{"compound": "(0 1 0) orthorhombic TiRuO4 surface", "space_group": "Cmmm", "method": "DFT-r2SCAN", "E_vac − EF [eV]": 5.7}
{"compound": "(1 3 1) orthorhombic Nb5Al surface", "space_group": "Cmmm", "method": "DFT-r2SCAN", "E_vac − EF [eV]": 4.5}
{"compound": "(02-21) trigonal V2Mn3Al surface", "space_group": "P-3m1", "method": "DFT-r2SCAN", "E_vac − EF [eV]": 3.7}
{"compound": "(0 1 7) orthorhombic Cu6Ag surface", "space_group": "Immm", "method": "DFT-r2SCAN", "E_vac − EF [eV]": 4.8}
{"compound": "(1 0 -2) monoclinic Nb2V3Si4 surface", "space_group": "P2_1/c", "method": "DFT-r2SCAN", "E_vac − EF [eV]": 4.0}
{"compound": "(10-12) trigonal TlHfTe2 surface", "space_group": "P-3m1", "method": "r2SCAN+rVV10", "E_vac − EF [eV]": 3.8}
{"compound": "(0 4 1) orthorhombic Th3In2C surface", "space_group": "Cmmm", "method": "DFT-r2SCAN", "E_vac − EF [eV]": 3.1}
{"compound": "(10-10) hexagonal Hf3GeC2 surface", "space_group": "P6_3/mmc", "method": "DFT-r2SCAN", "E_vac − EF [eV]": 3.8}
{"compound": "(0 0 1) tetragonal Ti4WN4 surface", "space_group": "I4/m", "method": "DFT-r2SCAN", "E_vac − EF [eV]": 3.0}
{"compound": "(1 0 1) monoclinic Sc3Te2Se2 surface", "space_group": "C2/m", "method": "r2SCAN+rVV10", "E_vac − EF [eV]": 3.9}
{"compound": "(1 1 0) orthorhombic Hf2NbSn surface", "space_group": "Cmcm", "method": "DFT-r2SCAN", "E_vac − EF [eV]": 4.0}
{"compound": "(1 1 3) tetragonal TiNb4Mo3 surface", "space_group": "P4/mmm", "method": "DFT-r2SCAN", "E_vac − EF [eV]": 3.9}
{"compound": "(1 5 1) orthorhombic HoGeSi surface", "space_group": "Cmcm", "method": "DFT-r2SCAN", "E_vac − EF [eV]": 3.5}
{"compound": "(2 1 0) tetragonal Hf5Te4 surface", "space_group": "I4/m", "method": "DFT-r2SCAN", "E_vac − EF [eV]": 3.4}
{"compound": "cubic USi3 (uranium trisilicide)", "space_group": "Pm-3m", "system": "(1 1 1) surface", "method": "DFT-r2SCAN", "E_vac − EF [eV]": 3.8}
{"compound": "W5N6", "space_group": "P63/mcm", "system": "(11-20) surface", "method": "DFT-r2SCAN", "E_vac − EF [eV]": 5.1}